| crystal | case | functional | remark | result |
|---|---|---|---|---|
| a free-standing (001) film of 8 cation layers cut from polar orthorhombic (Pca21) ZrO2 | polar axis c, in-plane lattice relaxed, with areas as cut, bare, faces named by its polarization as cut | r2SCAN+rVV10 | this method missed its lab check; the film left that phase as it relaxed, and what it became depends on the search | interlayer relaxation between cation layers 1 and 2 relative to the bulk (numbered from the positive polar surface) 3.4 %; interlayer relaxation between cation layers 2 and 3 relative to the bulk (numbered from the positive polar surface) 6.6 %; interlayer relaxation between cation layers 3 and 4 relative to the bulk (numbered from the positive polar surface) 3.9 %; interlayer relaxation between cation layers 4 and 5 relative to the bulk (numbered from the positive polar surface) 6.0 %; interlayer relaxation between cation layers 5 and 6 relative to the bulk (numbered from the positive polar surface) 3.8 %; interlayer relaxation between cation layers 6 and 7 relative to the bulk (numbered from the positive polar surface) 6.6 % |
| isolated slab of 8 cation layers cleaved from bulk α-Ga<sub>2</sub>O<sub>3</sub> (corundum, R-3c) along the (01-12) plane | indices in the a, b, c = 5.0, 5.0, 13.4 Å setting, adsorbate-free | r2SCAN+rVV10 | this method missed its lab check | (d_1,2 − d<sub>bulk</sub>)/d<sub>bulk</sub> for cation planes numbered from the surface (mean over both sides of the slab) -10.2 %; (d_2,3 − d<sub>bulk</sub>)/d<sub>bulk</sub> for cation planes numbered from the surface (mean over both sides of the slab) 3.2 %; (d_3,4 − d<sub>bulk</sub>)/d<sub>bulk</sub> for cation planes numbered from the surface (mean over both sides of the slab) -1.3 %; (d_4,5 − d<sub>bulk</sub>)/d<sub>bulk</sub> for cation planes numbered from the surface (mean over both sides of the slab) 0.1 % |
| isolated slab of 6 cation layers cleaved from bulk α-Al<sub>2</sub>O<sub>3</sub> (corundum, R-3c) along the (11-20) plane | top and bottom surfaces each with 1 additional O bonded as peroxide per 36 Å² in-plane cell, indices in the 4.8 × 4.8 × 13.0 Å basis | r2SCAN+rVV10 | not checked against measurements | (d_1,2 − d<sub>bulk</sub>)/d<sub>bulk</sub> for cation planes numbered from the surface (mean over both sides of the slab) 1.1 %; (d_2,3 − d<sub>bulk</sub>)/d<sub>bulk</sub> for cation planes numbered from the surface (mean over both sides of the slab) 0.2 %; (d_3,4 − d<sub>bulk</sub>)/d<sub>bulk</sub> for cation planes numbered from the surface (mean over both sides of the slab) 0.0 % |
| slab model of the cubic HfO<sub>2</sub> (111) surface (Fm-3m, free-standing, 3 cation layers) | pristine surface, fixed symmetry | r2SCAN+rVV10 | this method missed its lab check; keeps its phase only while its symmetry is held | (d_1,2 − d<sub>bulk</sub>)/d<sub>bulk</sub> for cation planes numbered from the surface (mean over both sides of the slab) -1.3 % |
| unsupported (110) thin film of fluorite-structured CeO<sub>2</sub> (Fm-3m) with 8 cation layers | peroxo groups on both surfaces from 2 additional O per 42 Å² on each | r2SCAN+rVV10 | not checked against measurements | (d_1,2 − d<sub>bulk</sub>)/d<sub>bulk</sub> for cation planes numbered from the surface (mean over both sides of the slab) -5.0 %; (d_2,3 − d<sub>bulk</sub>)/d<sub>bulk</sub> for cation planes numbered from the surface (mean over both sides of the slab) 2.3 %; (d_3,4 − d<sub>bulk</sub>)/d<sub>bulk</sub> for cation planes numbered from the surface (mean over both sides of the slab) -0.7 %; (d_4,5 − d<sub>bulk</sub>)/d<sub>bulk</sub> for cation planes numbered from the surface (mean over both sides of the slab) 0.6 % |
| free-standing Hf<sub>0.5</sub>Zr<sub>0.5</sub>O<sub>2</sub> slab (parent phase: monoclinic P21/c, orientation: (111), cation layers: 5) | ordered in alternate Hf and Zr planes, 1×2 simulation cell, zero adsorbate coverage | r2SCAN+rVV10 | this method missed its lab check | (d_1,2 − d<sub>bulk</sub>)/d<sub>bulk</sub> for cation planes numbered from the surface (mean over both sides of the slab) -0.2 %; (d_2,3 − d<sub>bulk</sub>)/d<sub>bulk</sub> for cation planes numbered from the surface (mean over both sides of the slab) 0.2 % |
| freestanding ZnO thin film with (110) surfaces and 10 cation layers derived from the Fm-3m rocksalt structure | zero adsorbate coverage | r2SCAN+rVV10 | this method missed its lab check | (d_1,2 − d<sub>bulk</sub>)/d<sub>bulk</sub> for cation planes numbered from the surface (mean over both sides of the slab) -14.4 %; (d_2,3 − d<sub>bulk</sub>)/d<sub>bulk</sub> for cation planes numbered from the surface (mean over both sides of the slab) 8.8 %; (d_3,4 − d<sub>bulk</sub>)/d<sub>bulk</sub> for cation planes numbered from the surface (mean over both sides of the slab) -3.9 %; (d_4,5 − d<sub>bulk</sub>)/d<sub>bulk</sub> for cation planes numbered from the surface (mean over both sides of the slab) 2.2 %; (d_5,6 − d<sub>bulk</sub>)/d<sub>bulk</sub> for cation planes numbered from the surface (mean over both sides of the slab) -1.8 % |
| a free-standing (110) film of 4 cation layers cut from rutile (P42/mnm) TiO2 | 2×1 cell, with 4 H2O taken up on each face per 38 Å² cell | r2SCAN+rVV10 | not checked against measurements | (d_1,2 − d<sub>bulk</sub>)/d<sub>bulk</sub> for cation planes numbered from the surface (mean over both sides of the slab) 0.0 %; (d_2,3 − d<sub>bulk</sub>)/d<sub>bulk</sub> for cation planes numbered from the surface (mean over both sides of the slab) 0.6 % |